formula	symmetry	case	method	nearest C–W separation [Å]	nearest C–Si separation [Å]
tetragonal WSi2	I4/mmm	carbon in an interstitial position (C_i), another low site, C next to 2 W and 4 Si, 1.61 Å from the nearest ideal W site	r²SCAN	1.89	2.13